| crystal | case | method | remark | quadrupole coupling C_Q of ⁶⁷Zn [MHz] | field-gradient asymmetry η |
|---|---|---|---|---|---|
| amorphous oxide of Ga and Zn in the atomic ratio 1:5 | Zn atom (bonded to 4 O; 2.57 Å from the defect) (the higher in coupling of 2 such) at interstitial H (charge +1; as a hydroxyl; nearest metals Zn at 2.3 Å, Zn at 2.3 Å, Zn at 2.5 Å, Zn at 2.6 Å and Zn at 2.6 Å) | r2SCAN | such values missed their lab check; a learned potential made the glass | 31.7 | 0.24 |